DFT results

[B3PW91] ordered Sn0.5Ge0.5 (space group No. 186), (11-20) biaxial strain, ε∥ = +2.4%, ε⊥ = 0: computed Eg (direct) = 0.341 eV
[GLLB-SC] SnSi5C6 (space group No. 156), uniaxial strain ε = -3% along [1-100]: mh* (harmonic average over directions) = 0.587 mₑ
[DFT-PBE] ordered Mg5Al1.5In0.5 (space group No. 8): volume = 22.0 A^3/atom
[GW (G0W0@PBEsol)] titania (TiO2) (space group No. 141), using the HfO2 cell parameters: computed energy gap = 3.21 eV; vs experiment: unstrained TiO2 (phase not stated): band gap 3.2 eV